First-principles data

In experiments on MgSiN2 (Pna21), the band gap is 5.6 eV (X-ray emission and absorption). SCAN predicts that orthorhombic MgSiN2 in Pna21 has a calculated band gap of 4.56 eV. PBE0@PBE gives the N_O defect (next to 2 Al and 2 In) in InAlO3 in No. 155 (16.7% N) (remark: doubtful) a calculated widest gap near the Fermi level of 2.149 eV. GGA-PBE gives Sn substituting for In in 2H-AgInO2 in P63/mmc (1 in 8) a lattice constant a of 3.340 Å, a lattice constant c of 12.81 Å, a mean distance from the doped site to its 6 nearest neighbours of 2.144 Å and a change in volume per atom of 0.672 %. HSE06@PBE gives In2AlP3 in No. 1 a calculated band gap of 2.09 eV. PBE+D3(BJ) predicts that the Cl_Se defect (next to 3 W) in NbWSe4 in No. 187 (6.25% Cl) has a lattice constant a of 3.336 Å, a lattice constant c of 12.53 Å, a mean distance from the doped site to its 3 nearest neighbours of 2.483 Å and a change in volume per atom of -1.742 %. HSE06@PBE predicts that a two-dimensional crystal of MgP2SnS6 in No. 5 (2 layers) has an ionization potential of 5.99 eV. GGA-PBEsol predicts that FeCoPt in No. 44 has a volume of 12.4 Å³ per atom. GGA-PBEsol gives Cr3Si in No. 223 a density of states within about 0.4 eV of the Fermi level of 0.674 states/eV per atom. GGA-PBEsol gives the Ta_Ti defect in TiAl3 in No. 12 (1 in 8) a density of states within about 0.4 eV of the Fermi level of 0.359 states/eV per atom. r2SCAN+D3(BJ) gives the La_Ba defect in Ba2CaMoO6 in No. 87 (1 in 6) a net spin moment of the cell of 0.978 μB and a largest spin moment on one atom of 0.370 μB. GGA-PBE gives the (1 1 0) GaSb surface (13.2 Å film) a mean distance to the nearest neighbour of 2.681 Å, a distance between the film's outermost nuclei of 11.55 Å and a shortest distance between two atoms of 2.665 Å. PET-OMat-S (machine-learned potential) predicts that Cu6GaSn in No. 187 has an energy of formation of -0.03 eV per atom.